DFT results

Within TM, Be<sub>3</sub>S<sub>2</sub>Se<sub>2</sub>Zn (space group R3m) (under biaxial strain of -4.5% in the (0001) plane, other dimensions fixed) is found to have a strain-induced change in total energy of 46.40 meV per atom and an average of the two in-plane principal stresses (tension taken as positive) of -10.83 GPa.